First-principles data

Crystal  Symmetry  Case  Method  Average DOS within approximately ±0.4 eV of the Fermi level [states/eV per atom]
strontium gold gallium germanide (Sr2AuGa4Ge3)  P-4m2  substitutional Hg on the Au site (Hg_Au), 1 out of 4  r²SCAN  0.283